At the PBEsol ΔSCF on r2SCAN geometries level, a N_O center in C-type Sc2O3 (charge -1, atom: Sc with 1 N at 2.07 Å and 5 O at 2.10 to 2.20 Å, 2.1 Å from the defect) (remark: such values missed their lab check, which had only other elements) shows a Sc 2p XPS chemical shift vs. the equivalent site in the defect-free crystal of -0.94 eV and a ΔE_B(Sc 2p) relative to the perfect-crystal Sc site average of -0.96 eV.